Simulation summary

amorphous InGaZnO4 (cooled at 270 K/ps), In atom (bonded to 6 O; 2.59 Å from the defect) at interstitial H (charge -1; as a hydroxyl; nearest metals Ga at 2.4 Å, In at 2.6 Å, In at 2.6 Å, Zn at 3.0 Å and Ga at 3.2 Å); LAK on r²SCAN geometries (remark: such values missed their lab check, which had only other elements; a learned potential made the glass; it may ionize in a larger cell; metals trap two of the electrons, and in HSE06 such forms are almost never as stable as charge +1; includes a lasting rearrangement of the glass); indium-115 quadrupolar coupling C_Q: -186 MHz